Computed values

formula & space group & system & method & remark & result \\
\hline
ordered Hf0.5Zr0.5O2 & Pc & (v(Zr)–W(Hf)) defect complex, polar orthorhombic phase, Hf and Zr in alternate (001) planes, charge -3, spin 1/2, about C1 symmetry, nucleus: Zr with 7 O at 2.03 to 2.26 Å, 3.75 Å from the atom with the most spin & PBEsol on HSE06 geometries & not checked against measurements; the sign means little, as η is near 1 & ⁹¹Zr quadrupole coupling constant C_Q 31.9 MHz \\
monoclinic zirconia & - & Au(Zr), charge 0, spin 1/2, about C1 symmetry, nucleus: Zr with 7 O at 2.06 to 2.25 Å, 4.77 Å from the atom with the most spin & HSE06 & this charge is never the stable one & ⁹¹Zr quadrupole coupling constant C_Q -32.1 MHz; η_Q 0.19; site spin magnetisation (Voronoi-cell integration) 0.001 electrons; N_d↑ − N_d↓ in the atom's PAW sphere 0.001 electrons \\